Simulation summary

Crystal	System	Functional	Bond length d_Si–O in the product for the bond formed in the reaction [angstrom]	Bond length d_Si–H in the product for the bond formed in the reaction [angstrom]
Si(110), with one H on each top Si atom	etch step (*Si)(*SiH)2Si(OH) + H2O(g) + NH3(g) → (*Si)(*SiH)Si(OH)2 + *SiH2 + NH3(g) (H2O breaking the Si-Si chain bond, with NH3 as the proton's relay), 1.25 nm² cell	r²SCAN+rVV10	1.66	1.48